- BaYMnTe4 (space group P2_1/m): r²SCAN+rVV10 shifted to the HSE06 gap index of refraction at 589 nm for light polarized almost perpendicular to the ac-plane 1.82, n(589 nm) nearly ⊥ ab 3.37, index of refraction at 4° to the a-axis for a wavelength of 589 nm 3.61
- Ca2MnWO6 (space group P2_1/c): r²SCAN+U shifted to the HSE06 gap n at 589 nm along the indicatrix axis 25° from the crystallographic c axis 2.22, index of refraction at 59° to the a-axis for a wavelength of 589 nm 2.24, refractive index at 589 nm for light polarized along b 2.26
- Rb4SiSe4 (space group P42/nmc): r²SCAN+rVV10 shifted to the HSE06 gap refractive index for 589 nm light polarised normal to the c axis 2.03, n (E ∥ c, λ = 589 nm) 2.02
- AcI2Br (space group Cmcm): r²SCAN+rVV10 shifted to the HSE06 gap index of refraction along a at a wavelength of 589 nm 2.17, refractive index at 589 nm for light polarized along b 2.09, n (E ∥ c, λ = 589 nm) 2.21
- Rb3TeS2 (space group P-62m): r²SCAN+rVV10 shifted to the HSE06 gap refractive index for 589 nm light polarised normal to the c axis 1.83, n (E ∥ c, λ = 589 nm) 2.59
- CsTlSnS3 (space group P-1): r²SCAN+rVV10 shifted to the HSE06 gap index of refraction at 4° to the a-axis for a wavelength of 589 nm 2.31, principal refractive index at 589 nm (52° from b) 2.44, n at 589 nm along the indicatrix axis 44° from the crystallographic c axis 2.53
- HgAl2O4 (space group I-4): r²SCAN shifted to the HSE06 gap refractive index for 589 nm light polarised normal to the c axis 1.86, n (E ∥ c, λ = 589 nm) 1.81
- CsKHgO2 (space group I4mm): r²SCAN shifted to the HSE06 gap refractive index for 589 nm light polarised normal to the c axis 1.72, n (E ∥ c, λ = 589 nm) 2.09
- Ba2NiPtO6 (space group P-3m1): r²SCAN+U shifted to the HSE06 gap refractive index for 589 nm light polarised normal to the c axis 2.40, n (E ∥ c, λ = 589 nm) 2.68
- K4AgAuP2 (space group C2/m): r²SCAN+rVV10 shifted to the HSE06 gap refractive index at 589 nm for light polarized along b 2.55, index of refraction at 12° to the a-axis for a wavelength of 589 nm 3.21, n at 589 nm along the indicatrix axis 13° from the crystallographic c axis 4.18
- lanthanum aluminate (space group P-1): r²SCAN shifted to the HSE06 gap n at 589 nm along the indicatrix axis 48° from the crystallographic c axis 1.78, index of refraction at 40° to the a-axis for a wavelength of 589 nm 1.79, principal refractive index at 589 nm (8° from b) 1.81
- CdInGaTe2Se2 (space group C2): r²SCAN+rVV10 shifted to the HSE06 gap refractive index at 589 nm for light polarized along b 3.10, index of refraction at 11° to the a-axis for a wavelength of 589 nm 3.11, n at 589 nm along the indicatrix axis 33° from the crystallographic c axis 3.19
- Cs2KBi2Br9 (space group P-3m1): r²SCAN+rVV10 shifted to the HSE06 gap refractive index for 589 nm light polarised normal to the c axis 2.19, n (E ∥ c, λ = 589 nm) 2.20
- Na3ErBi2Se6 (space group C2/m): r²SCAN+rVV10 shifted to the HSE06 gap refractive index at 589 nm normal to the ab plane 2.97, index of refraction along a at a wavelength of 589 nm 3.35, refractive index at 589 nm for light polarized along b 3.36
- C2H8Cl2N4NiS2 (space group Cc): r²SCAN+rVV10 shifted to the HSE06 gap refractive index at 589 nm for light polarized along b 1.71, n(589 nm) nearly ⊥ ab 1.83, index of refraction at 5° to the a-axis for a wavelength of 589 nm 1.90
- PbH3SBr3 (space group Cm): r²SCAN shifted to the HSE06 gap + spin-orbit coupling refractive index at 589 nm nearly normal to the bc plane 2.19, refractive index at 589 nm for light polarized along b 2.26, n at 589 nm along the indicatrix axis 3° from the crystallographic c axis 2.33
- Na2PbNpS4 (space group P2/m): r²SCAN shifted to the HSE06 gap refractive index at 589 nm nearly normal to the bc plane 2.42, refractive index at 589 nm for light polarized along b 2.71, n at 589 nm along the indicatrix axis 4° from the crystallographic c axis 2.79
- NaMo3O4(PO4)3 (space group P-1): r²SCAN+U shifted to the HSE06 gap index of refraction at 33° to the a-axis for a wavelength of 589 nm 1.91, n at 589 nm along the indicatrix axis 37° from the crystallographic c axis 1.95, principal refractive index at 589 nm (36° from b) 2.06
- NaLiAc2Te4 (space group P2/m): r²SCAN+rVV10 shifted to the HSE06 gap index of refraction for 589 nm light polarized perpendicular to the bc-plane 2.76, refractive index at 589 nm for light polarized along b 2.85, n (E ∥ c, λ = 589 nm) 2.85
- C15H18N2O4 (space group P-1): r²SCAN+rVV10 shifted to the HSE06 gap principal refractive index at 589 nm (24° from b) 1.52, index of refraction at 31° to the a-axis for a wavelength of 589 nm 1.85, n at 589 nm along the indicatrix axis 45° from the crystallographic c axis 2.70
- SrAlSiN3 (space group P2_1): r²SCAN shifted to the HSE06 gap index of refraction at 55° to the a-axis for a wavelength of 589 nm 2.09, refractive index at 589 nm for light polarized along b 2.12, n at 589 nm along the indicatrix axis 26° from the crystallographic c axis 2.16
- low-temperature monoclinic barium bismuthate (space group P2_1/c): r²SCAN shifted to the HSE06 gap index of refraction at 9° to the a-axis for a wavelength of 589 nm 1.83, refractive index at 589 nm for light polarized along b 2.00, n(589 nm) nearly ⊥ ab 1.90
- MgSn(SO4)2 (space group C2/m): r²SCAN shifted to the HSE06 gap index of refraction at 9° to the a-axis for a wavelength of 589 nm 1.77, refractive index at 589 nm for light polarized along b 1.77, n(589 nm) nearly ⊥ ab 1.79
- La2SnBr8 (space group C2/m): r²SCAN+rVV10 shifted to the HSE06 gap n at 589 nm along the indicatrix axis 38° from the crystallographic c axis 2.09, refractive index at 589 nm for light polarized along b 2.25, index of refraction at 39° to the a-axis for a wavelength of 589 nm 2.28
- ErPS4 (space group I4_1/acd): r²SCAN shifted to the HSE06 gap refractive index for 589 nm light polarised normal to the c axis 2.46, n (E ∥ c, λ = 589 nm) 2.52
- Gd2Te4SO14 (space group P-1): r²SCAN shifted to the HSE06 gap principal refractive index at 589 nm (17° from b) 1.95, n at 589 nm along the indicatrix axis 41° from the crystallographic c axis 2.02, index of refraction at 20° to the a-axis for a wavelength of 589 nm 2.07
- CuZn4(TeO3)4Cl2 (space group P-1): r²SCAN shifted to the HSE06 gap n at 589 nm along the indicatrix axis 54° from the crystallographic c axis 1.84, n at 589 nm along the indicatrix axis 37° from the crystallographic c axis 1.92, index of refraction at 22° to the a-axis for a wavelength of 589 nm 1.95
- TlMnCrI6 (space group P312): r²SCAN+U+rVV10 shifted to the HSE06 gap refractive index for 589 nm light polarised normal to the c axis 2.58, n (E ∥ c, λ = 589 nm) 2.49
- C6H4CuN6O2 (space group P21/m): r²SCAN+rVV10 shifted to the HSE06 gap refractive index at 589 nm for light polarized along b 1.67, index of refraction along a at a wavelength of 589 nm 1.69, refractive index at 589 nm normal to the ab plane 1.81
- Cs2PO3F (space group Pnma): r²SCAN shifted to the HSE06 gap index of refraction along a at a wavelength of 589 nm 1.56, refractive index at 589 nm for light polarized along b 1.58, n (E ∥ c, λ = 589 nm) 1.58
- MnNbO4 (space group C2/m): r²SCAN+U shifted to the HSE06 gap n(589 nm) nearly ⊥ ab 2.13, index of refraction at 4° to the a-axis for a wavelength of 589 nm 2.23, refractive index at 589 nm for light polarized along b 2.47
- V3Ni5Sb5 (space group C2): r²SCAN shifted to the HSE06 gap index of refraction at 67° to the a-axis for a wavelength of 589 nm 4.24, refractive index at 589 nm for light polarized along b 4.67, n at 589 nm along the indicatrix axis 22° from the crystallographic c axis 5.06